DFT results

gadolinium-doped wurtzite GaN (8.33% of cation sites) ((0001) film at +2% biaxial strain, one quasi-random Ga44Gd4N48 cell) was studied in DFT (PBEsol) (remark: not checked against measurements), where its thickness-extensional coupling factor squared, k_t² equals 5.2 %.
yttrium-doped wurtzite Al0.67Sc0.33N (16.7% of cation sites) ((0001) film at -1% biaxial strain, one quasi-random Al24Sc16Y8N48 cell) was studied in DFT-LDA (remark: the same calculation in r2SCAN+rVV10 missed its lab check), where its thickness-extensional coupling factor squared, k_t² equals 28.2 %.
Within DFT-LDA, magnesium-doped wurtzite ZnO (33.3% of cation sites) ((0001) film at +1% biaxial strain, one quasi-random Zn32Mg16O48 cell) (remark: not checked against measurements) is found to have a thickness-extensional coupling factor squared, k_t² of 15.9 %.
In/Y co-substituted wurtzite AlN with cation-site fractions of 8.33% In and 8.33% Y (stress-free, one quasi-random Al40In4Y4N48 cell) was studied in r2SCAN+rVV10 (remark: this method missed its lab check), where its thickness-extensional coupling factor squared, k_t² equals 7.4 %.
lanthanum-doped wurtzite Al0.67Sc0.33N (8.33% of cation sites) ((0001) film at -3% biaxial strain, one quasi-random Al28Sc16La4N48 cell) was studied in r2SCAN meta-GGA (remark: the same calculation in r2SCAN+rVV10 missed its lab check), where its thickness-extensional coupling factor squared, k_t² equals 7.7 %.
Within r2SCAN+rVV10, ytterbium-doped wurtzite AlN (8.33% of cation sites) (stress-free, one quasi-random Al44Yb4N48 cell) (remark: this method missed its lab check) is found to have a thickness-extensional coupling factor squared, k_t² of 9.2 %.
Within DFT-LDA, dysprosium-doped wurtzite GaN (33.3% of cation sites) (stress-free, one quasi-random Ga32Dy16N48 cell) (remark: not checked against measurements) is found to have a thickness-extensional coupling factor squared, k_t² of 10.1 %.
Sc-doped wurtzite AlN with Sc on 25% of cation sites, confined to alternate (0001) planes (stress-free, Al36Sc12N48 cell) was studied in DFT-LDA (remark: the same calculation in r2SCAN+rVV10 missed its lab check), where its thickness-extensional coupling factor squared, k_t² equals 14.2 %.